When K2Dy2PaS6 (C2/m) is calculated with r2SCAN+rVV10, the electron effective mass along an axis tilted 11 degrees from [10−1] is 1.2 m0, the electron mass parallel to the b-axis is 1.4 m0 and the electron effective mass along an axis tilted 4 degrees from [101] is 1.4 m0.

We ran r2SCAN+rVV10 on BrNTh (P4/nmm, tetragonal) and found that its in-plane (ab) electron effective mass is 0.57 m0 and its electron effective mass along the c axis is 1.2 m0.

When F4GaLi (Cmmm, orthorhombic) is calculated with DFT (r2SCAN), the electron effective mass along the c axis is 0.55 m0, the electron effective mass along [100] is 0.64 m0 and the electron mass parallel to the b-axis is 0.79 m0.

We ran r2SCAN+rVV10 on C19H16AuClN2 (Cc, monoclinic) and found that its electron effective mass at 3° from the c axis is 2.7 m0, its electron effective mass at 3° from the normal to the bc plane is 13 m0 and its electron mass parallel to the b-axis is 26 m0.

When Al2GeTe4 (I-4, tetragonal) is calculated with r2SCAN+rVV10, the in-plane (ab) electron effective mass is 0.48 m0 and the electron effective mass along the c axis is 3.8 m0.

When AcBiCs2Se4 (P2/m, monoclinic) is calculated with r2SCAN+rVV10, the electron mass parallel to the b-axis is 0.17 m0, the electron effective mass along an axis tilted 9 degrees from [101] is 0.60 m0 and the electron effective mass along an axis tilted 2 degrees from [10−1] is 2.0 m0.

We ran r2SCAN+U+rVV10 on Na2Mn2(C2O4)(SO3)2·2H2O (C2/c, monoclinic) and found that its electron effective mass along the c axis is 10 m0 and its electron mass parallel to the b-axis is 40 m0.

We ran r2SCAN+rVV10 on Cs4S4V (P42/nmc, tetragonal) and found that its in-plane (ab) electron effective mass is 4.0 m0 and its electron effective mass along the c axis is 8.9 m0.